DFT results

Compound & Symmetry & System & Functional & Remark & Result \\
\hline
gaseous SnMeBr3⁺ & - & doublet, cation of: tribromo(methyl)tin & ωB97X-D3(BJ) & - & stockholder (Hirshfeld) charge on Sn 0.60 e; methyl ligand charge (Hirshfeld) 0.11 e; lowest Hirshfeld partial charge on any Br atom 0.01 e; maximum Hirshfeld atomic charge q_max(Br) 0.14 e; Hirshfeld spin density on Sn 0.01; Hirshfeld spin population on the methyl ligand 0.00 \\
the aqueous equilibrium [Cd(H2O)7]²⁺ + C4H4O6²⁻ ⇌ [Cd(C4H4O6)(H2O)5] + 2 H2O & - & ligand, in any protonation state: L-tartrate & ωB97M-V/C-PCM//B3LYP-D4 with no outer waters & the same calculation in ωB97M-V/SMD missed its lab check & log₁₀ K_bind (25 °C) 11.5 \\
CO* → C* + O* on CO-precovered Ru(0001) (9.8 CO/nm²) & - & cell cross-section 1.02 nm^2 & harmonic transition-state theory on optB88-vdW//rev-vdW-DF2 & the same calculation in rev-vdW-DF2 missed its lab check on clean surfaces' barriers & decadic logarithm of the forward rate coefficient in s⁻¹ at 200 °C -14.1; decadic logarithm of the forward rate coefficient in s⁻¹ at 300 °C -9.5; decadic logarithm of the forward rate coefficient in s⁻¹ at 400 °C -6.2; 300 °C reverse rate constant per site at unit coverages, log10(k/s⁻¹) -4.1; log10 of the reactive sticking coefficient at 300 °C, neglecting site blocking by the layer -11.4 \\
(0001)-oriented α-Al2O3 with its surface hydroxylated to 15.3 bridging OH per nm² & - & surface O atom (bonded to 2 Al, and to Zr of the adsorbate; accepting an H bond from O; level with the adsorbate-free surface's top heavy atom) beside the adsorbed product of the step O-H* + Zr(NMe2)4 → O-Zr(NMe2)3* + HNMe2, coverage = 0.73/nm2 & r2SCAN+rVV10 & the product may have lower forms & length of the shortest oxygen–aluminum bond 1.80 Å; longest O-Al bond distance 1.90 Å; O–Zr bond length to the adsorbate 2.07 Å; H···acceptor distance of the hydrogen bond accepted from O 2.19 Å \\
Mg/Si co-substituted wurtzite GaN with cation-site fractions of 8.33% Mg and 8.33% Si & - & (0001) growth plane, 0% biaxial strain, disorder represented by a single quasi-random Ga40Mg4Si4N48 supercell & r2SCAN meta-GGA & not checked against measurements & static relative permittivity εr normal to c at constant strain 9.65; ε33^S (static) 10.69 \\
gas-phase reaction SiH3CH3 → SiH2CH3 + H & - & - & a collision-limit estimate on ωB97M(2)//PBE0-D3(BJ) with Lindemann falloff & not checked against measurements & log k upper limit (base 10, k in s⁻¹) at 300 °C and 100 Pa N2 -18.3 \\
Mo(110), with half a layer of O in threefold hollows (2×1) & - & reaction SiMe3(NMe2) → SiMe3* + NMe2* (SiMe3(NMe2) = (dimethylamino)trimethylsilane), 1.12 nm² cell & rev-vdW-DF2//r2SCAN+rVV10 & r2SCAN+rVV10 missed its lab check on barriers & ETS − EIS, with the adsorbed state as initial state (IS) 0.57 eV; transition-state energy relative to the separated reactants -0.16 eV \\
aqueous cleavage of the Si-H bond of SiH-H on an edge of a ten-atom cage cut from silicon and capped with H, as on a (100) face (a cluster model of silicon) by water & - & adduct-free direct route in pure H₂O, 3 explicit waters in addition to the reactants & ωB97M-V/SMD//B3LYP-D4 & this method missed its lab check & gas-phase ΔEel part of the activation Gibbs energy at 25 °C 116.1 kJ/mol; implicit-solvent correction to the activation free energy at 25 °C -22.0 kJ/mol; ΔZPE‡ at 25 °C -7.2 kJ/mol; ΔH‡_thermal (25 °C, excl. ZPE) -1.9 kJ/mol; activation entropy term −TΔS‡ at 25 °C 49.1 kJ/mol \\
amorphous multicomponent oxide with In, Ga and Zn cations in a mole ratio of 1:1:2 & - & O atom (neighbours Ga at 1.86 Å (which has 4 O), Zn at 1.93 Å (4 O), Zn at 1.98 Å (4 O), Zn at 2.27 Å (4 O); 2.73 Å from the defect) at an O vacancy (charge 0; the missing O was bonded to 1 Ga and 2 Zn; nearest metals Ga at 1.5 Å, Zn at 1.6 Å, Zn at 1.7 Å, Zn at 3.2 Å and Ga at 3.3 Å), convolved with a 1 eV broadening function, energies calibrated on the observed peak of ZnO & r2SCAN with a full core hole & not checked against measurements; a learned potential made the glass & O K-edge XAS peak cross-section (1st of 2 peaks) 1.20 Mb; O K-edge absorption cross section at the 2nd of 2 peaks 0.36 Mb \\
tetragonal SrSnP & P4/nmm & r2SCAN-optimized geometry & LAK + Boltzmann transport with a constant mean free path & not checked against measurements; without dispersion, so weakly bound layers or chains may lie too far apart & orbital contribution to the transverse MR ratio (3-axis avg., B·λ = 100 T·nm) 0.60 %; orbital contribution to the transverse MR ratio (3-axis avg., B·λ = 1000 T·nm) 18 %; orbital Δρ/ρ (B ∥ I, three-axis average, Bℓ = 100 T nm) 0.13 %; orbital Δρ/ρ (B ∥ I, three-axis average, Bℓ = 1000 T nm) 3.6 % \\
Cu(111) with a single adatom & - & reaction Cu* + 2 H(Me2amd)(g) → Cu(Me2amd)2(g) + H2(g) (Me2amd = N,N'-dimethylacetamidinate) at the added Cu atom (originally bonded to 3 Cu), 1.37 nm^2 surface supercell & r2SCAN+rVV10 & not checked against measurements & energy change of the overall reaction per etched atom 1.13 eV \\
the reaction Al(C2H5)3* → Al(C2H5)2* + C2H5* on Al/Ni-terminated NiAl(110) precovered with 3.2 C2H5 per nm² & - & 0.94 nm² cell & harmonic transition-state theory on r2SCAN+rVV10//rev-vdW-DF2 & the same calculation in rev-vdW-DF2 missed its lab check on clean surfaces' barriers; the saddle has no imaginary mode on a rigid slab; may be too fast, as any rise to the separated fragments isn't counted & decadic logarithm of the forward rate coefficient in s⁻¹ at 200 °C 10.0; decadic logarithm of the forward rate coefficient in s⁻¹ at 300 °C 10.5; decadic logarithm of the forward rate coefficient in s⁻¹ at 400 °C 10.8; log10 of the reactive sticking coefficient at 300 °C, neglecting site blocking by the layer 0.0 \\